First-principles data

Formula & Symmetry & Theory & Result \\
\hline
Sr₄Al₃In & Pm, No. 6 & PBEsol & highest zone-centre vibration of the computed cell 367.1 cm⁻¹ \\
AsPSe₃ & C2/m, No. 12 & PET-OMat-S+D3(BJ) (machine-learned potential) & highest zone-centre vibration of the computed cell 373.4 cm⁻¹ \\
Zr₃Pd₄As₄ & I-42m, No. 121 & PET-MAD-S 1.6 (machine-learned potential) & highest zone-centre vibration of the computed cell 230.5 cm⁻¹ \\
Y₄BiP₃S₄ & I-42m, No. 121 & PET-OMat-S (machine-learned potential) & highest zone-centre vibration of the computed cell 275.1 cm⁻¹ \\
Pb₂Sn₂SeSTe₂ & Pmm2, No. 25 & SG4 & highest zone-centre vibration of the computed cell 158.2 cm⁻¹ \\
Ge7Sb & R3m & PBEsol & highest zone-centre vibration of the computed cell 177.0 cm⁻¹ \\
MgZn3S2Se2 & Pm & PBEsol & highest zone-centre vibration of the computed cell 353.9 cm⁻¹; energy of mixing from Zn2SSe and Mg2SSe in the Pmn21 structure 0.450 meV/atom \\
MgCd₅Y₃Ag₃ & Imm2, No. 44 & SevenNet-0 (machine-learned potential) & highest zone-centre vibration of the computed cell 206.6 cm⁻¹; energy of mixing from Mg2YAg and Cd2YAg in the F-43m structure -0.664 meV/atom \\
Cs₂BaSrTe₂F₂ & P4mm, No. 99 & SevenNet-0 (machine-learned potential) & highest zone-centre vibration of the computed cell 197.9 cm⁻¹ \\
In₅CP₃N & Cm, No. 8 & PET-OMAD-S (machine-learned potential) & highest zone-centre vibration of the computed cell 508.8 cm⁻¹ \\
YPo & Fm-3m, No. 225 & PET-MAD-S 1.6 (machine-learned potential) & highest zone-centre vibration of the computed cell 139.4 cm⁻¹ \\
PbGe₄SeSTe₃ & Cm, No. 8 & PET-OMAD-S (machine-learned potential) & highest zone-centre vibration of the computed cell 241.1 cm⁻¹; energy of mixing from PbGe4S2Te3 and PbGe4Se2Te3 in the Cm structure 1.130 meV/atom \\
α-LiGaO2 & R-3m & PBEsol & highest zone-centre vibration of the computed cell 564.8 cm⁻¹ \\
Mn₄Fe₂Pd₂CoNi₃ & I4mm, No. 107 & SevenNet-l3i5 (machine-learned potential) & highest zone-centre vibration of the computed cell 406.7 cm⁻¹; energy of mixing from Mn2FePdNi2 and Mn2FePdCo2 in the P4mm structure -7.828 meV/atom \\
Y₉Al₃S₂O & P-3m1, No. 164 & SevenNet-0 (machine-learned potential) & highest zone-centre vibration of the computed cell 363.5 cm⁻¹ \\
Tl₂MnBrCl₅ & I4mm, No. 107 & PET-OMat-S (machine-learned potential) & highest zone-centre vibration of the computed cell 329.4 cm⁻¹; energy of mixing from Tl2MnBr6 and Tl2MnCl6 in the Fm-3m structure 0.500 meV/atom \\
Al2BN3 & Amm2 & r²SCAN+rVV10 & highest zone-centre vibration of the computed cell 1192 cm⁻¹ \\
Cs2InBr4Cl & I4mm & PBEsol & highest zone-centre vibration of the computed cell 300.4 cm⁻¹; energy of mixing from Cs2InCl5 and Cs2InBr5 in the I4mm structure 1.101 meV/atom \\
BiSbWO₆ & Cm, No. 8 & PET-OMAD-S (machine-learned potential) & highest zone-centre vibration of the computed cell 893.6 cm⁻¹ \\
Sr₂ScTiO₆ & Fm-3m, No. 225 & PBEsol & highest zone-centre vibration of the computed cell 793.4 cm⁻¹; Poisson's ratio (Hill average) 0.267; longitudinal speed of sound in a polycrystal 7.533 km/s; transverse speed of sound in a polycrystal 4.248 km/s; elastic Debye temperature 603.9 K \\
InLaSe₃ & P2₁/m, No. 11 & MACE-MPA-0 (machine-learned potential) & highest zone-centre vibration of the computed cell 228.5 cm⁻¹ \\
SrCaMg₄O₆ & C2, No. 5 & rigid-ion Morse (force field) & highest zone-centre vibration of the computed cell 640.2 cm⁻¹; energy of mixing from SrCa5O6 and SrMg5O6 in the C2/m structure 31.75 meV/atom \\
Mg₈NiPd₅Cu₂ & P2/m, No. 10 & EAM (force field) & highest zone-centre vibration of the computed cell 322.1 cm⁻¹ \\
Si₃Ge & Fmm2, No. 42 & GFN1-xTB (tight binding) & highest zone-centre vibration of the computed cell 452.3 cm⁻¹; energy of mixing from Si and Ge in the I4/mmm structure -77.00 meV/atom \\